First-principles data

Formula & Space group & Case & Functional & Remark & top zone-centre optical mode [cm⁻¹] \\
\hline
Zr2N2Se & P63/mmc & -0.5% biaxial strain in the (0001) plane & DFT-PBEsol & without LO-TO splitting & 625 \\
cubic CaTe & Pm-3m, No. 221 & - & DFT-HSE06 & without LO-TO splitting & 82 \\
monoclinic CoAs$_2$ & P2$_1$/c, No. 14 & +1% uniaxial strain along [010] & DFT-r2SCAN & without LO-TO splitting & 319 \\
trigonal ScInN$_2$ & P3m1, No. 156 & - & DFT-PBEsol & without LO-TO splitting & 561 \\